When Be4Mg3Te7 [C2] is calculated with DFT-r2SCAN, the compression modulus is 48 GPa.
We ran DFT-PBEsol on CsSr3Pd8Ge2As6 [P4/mmm] and found that its compression modulus is 57 GPa.
We ran DFT-r2SCAN on W2B3 [Pnma] and found that its compression modulus is 344 GPa.
When Ag6BiO11C [Imm2] is calculated with r²SCAN+rVV10, the compression modulus is 129 GPa.
When Cu4MgSc [F-43m] is calculated with DFT-r2SCAN, the compression modulus is 114 GPa.
When Pd3YS4 [Pm-3n] is calculated with DFT-r2SCAN, the compression modulus is 116 GPa.
When Ta2Si3As [Cmcm] is calculated with DFT-r2SCAN, the compression modulus is 172 GPa.
When AlB [R3m] is calculated with r²SCAN+rVV10, the compression modulus is 138 GPa.
We ran DFT-r2SCAN on GaCoLa [C2/m] and found that its compression modulus is 60 GPa.
When ScCoTe [F-43m] is calculated with DFT-r2SCAN, the compression modulus is 121 GPa.
When lead tungstate (PbWO4) [P213] is calculated with DFT-r2SCAN, the compression modulus is 27 GPa. Experiment gives PbWO4 (scheelite type, I41/a) a bulk modulus of 64 GPa (high-pressure unit-cell compression).
When Ni8AlGe7Te8O48 [P312] is calculated with r²SCAN+U, the compression modulus is 159 GPa.